Calculated properties

r2SCAN predicts that the (20-1) facet of Pr₂CuSi₂ (#12) has a work function of 2.84 eV. r2SCAN gives TaVB₃ (#63) a volume of 9.2 Å3/atom.